Calculated properties

| Compound | Space group | Case | Method | Result |
|---|---|---|---|---|
| monoclinic BiInSb2Te6 | Cm | sheet, 2 layers | PBE+D3(BJ) | mean NN distance 3.002 angstrom; thickness d from the bottommost to the topmost atom 17.39 angstrom; average spacing between neighboring layers 9.987 angstrom |
| rhombohedral Ge2RhVTe6 | R3 | sheet, 2 layers | PBE+D3(BJ) | mean NN distance 2.594 angstrom; thickness d from the bottommost to the topmost atom 9.924 angstrom; average spacing between neighboring layers 6.523 angstrom |
| (100)-oriented tetragonal ordered Sn0.5Ge0.5O2 surface | P-42_1m | 7.0 Å film | DFT (PBE) | mean NN distance 1.908 angstrom; extent of the slab's atomic coordinates along the surface normal 6.778 angstrom; minimum interatomic distance 1.822 angstrom |
| zinc-blende BP | F-43m | (110) surface, 14.4 Å film | DFT (PBEsol) | mean NN distance 1.935 angstrom; extent of the slab's atomic coordinates along the surface normal 13.06 angstrom; minimum interatomic distance 1.888 angstrom |
| (11-20)-oriented trigonal Sn3SSeTe surface | P3m1 | 6.4 Å film | r2SCAN meta-GGA | mean NN distance 2.669 angstrom; extent of the slab's atomic coordinates along the surface normal 4.442 angstrom; minimum interatomic distance 2.415 angstrom |
| 3R-tantalum disulfide | - | sheet, 3 layers | PBE+D3(BJ) | mean NN distance 2.468 angstrom; thickness d from the bottommost to the topmost atom 15.08 angstrom; average spacing between neighboring layers 5.972 angstrom |
| indium arsenide | - | (110) film, about 9 Å thick, with P for the outermost As | DFT (PBEsol) | mean NN distance 2.563 angstrom; thickness d from the bottommost to the topmost atom 6.736 angstrom; substituent–host NN distance in the slab 2.548 angstrom |
| (001)-oriented MoSi2-type Hf2Cu surface | - | 5.6 Å film | DFT (PBE) | mean NN distance 2.743 angstrom; extent of the slab's atomic coordinates along the surface normal 3.148 angstrom; minimum interatomic distance 2.743 angstrom |
| (100)-oriented orthorhombic Mo2CSi surface | Pmn2_1 | 4.5 Å film | r2SCAN meta-GGA | mean NN distance 2.121 angstrom; extent of the slab's atomic coordinates along the surface normal 3.284 angstrom; minimum interatomic distance 1.926 angstrom |
| (101)-oriented tetragonal Ce2BiO2 surface | I4/mmm | 7.6 Å film | DFT (PBEsol) | mean NN distance 2.425 angstrom; extent of the slab's atomic coordinates along the surface normal 5.932 angstrom; minimum interatomic distance 2.172 angstrom |
| double perovskite Cs2AgInF6 | Fm-3m | (110) surface, 6.4 Å film | DFT (PBEsol) | mean NN distance 2.278 angstrom; extent of the slab's atomic coordinates along the surface normal 5.628 angstrom; minimum interatomic distance 2.017 angstrom |
| (010)-oriented orthorhombic Pt2AgCu3 surface | Amm2 | 3.7 Å film | DFT (PBEsol) | mean NN distance 2.517 angstrom; extent of the slab's atomic coordinates along the surface normal 2.775 angstrom; minimum interatomic distance 2.484 angstrom |
| BiSb3Se4Te2 | - | sheet | DFT (PBE) | mean NN distance 2.849 angstrom; thickness d from the bottommost to the topmost atom 7.250 angstrom; a-axis lattice constant 4.170 angstrom; lattice parameter b 7.248 angstrom; mean interatomic distance between bismuth and its 6 nearest neighbouring atoms 3.068 angstrom; mean interatomic distance between antimony and its 6 nearest neighbouring atoms 3.009 angstrom |
| (11-20)-oriented rhombohedral TiNbCN surface | R3m | 7.7 Å film | DFT (PBEsol) | mean NN distance 2.061 angstrom; extent of the slab's atomic coordinates along the surface normal 6.175 angstrom; minimum interatomic distance 1.972 angstrom |
| (110)-oriented tetragonal Fe2CuNi surface | P4/mmm | 3.6 Å film | DFT (PBE) | mean NN distance 2.420 angstrom; extent of the slab's atomic coordinates along the surface normal 1.718 angstrom; minimum interatomic distance 2.400 angstrom |
| clinopyroxene MgGeO3 | C2/c | (001) surface, 7.7 Å film | DFT (PBE) | mean NN distance 1.796 angstrom; extent of the slab's atomic coordinates along the surface normal 6.483 angstrom; minimum interatomic distance 1.689 angstrom |
| (100)-oriented monoclinic tungsten diphosphide surface | - | 7.4 Å film | DFT (PBEsol) | mean NN distance 2.411 angstrom; extent of the slab's atomic coordinates along the surface normal 5.702 angstrom; minimum interatomic distance 2.263 angstrom |
| WGe2 | I4/mmm | (100) surface, 14.9 Å film | DFT (PBEsol) | mean NN distance 2.647 angstrom; extent of the slab's atomic coordinates along the surface normal 13.35 angstrom; minimum interatomic distance 2.553 angstrom |
| (100)-oriented rhombohedral Hf5C2N3 surface | R-3m | 11.2 Å film | DFT (PBE) | mean NN distance 2.183 angstrom; extent of the slab's atomic coordinates along the surface normal 10.18 angstrom; minimum interatomic distance 2.005 angstrom |
| (11-20)-oriented trigonal EuZn2P2 surface | P-3m1 | 6.0 Å film | DFT (PBEsol) | mean NN distance 2.474 angstrom; extent of the slab's atomic coordinates along the surface normal 4.211 angstrom; minimum interatomic distance 2.360 angstrom |
| ZrN | - | (10-10) film, about 8 Å thick, with Ta for the outermost Zr | DFT (PBEsol) | mean NN distance 2.186 angstrom; thickness d from the bottommost to the topmost atom 6.608 angstrom; substituent–host NN distance in the slab 2.118 angstrom |
| InGaSbAs | P3m1 | (11-20) surface, 4.3 Å film | DFT (PBEsol) | mean NN distance 2.516 angstrom; extent of the slab's atomic coordinates along the surface normal 3.149 angstrom; minimum interatomic distance 2.420 angstrom |
| (100)-oriented orthorhombic PbCaO2 surface | Pmma | 7.4 Å film | DFT (PBE) | mean NN distance 2.276 angstrom; extent of the slab's atomic coordinates along the surface normal 5.027 angstrom; minimum interatomic distance 2.219 angstrom |
| SnGe3S5Se3 | - | sheet | DFT (PBEsol) | mean NN distance 2.458 angstrom; thickness d from the bottommost to the topmost atom 3.253 angstrom; a-axis lattice constant 3.525 angstrom; lattice parameter b 12.19 angstrom; mean interatomic distance between tin and its 6 nearest neighbouring atoms 2.585 angstrom; mean interatomic distance between germanium and its 6 nearest neighbouring atoms 2.474 angstrom |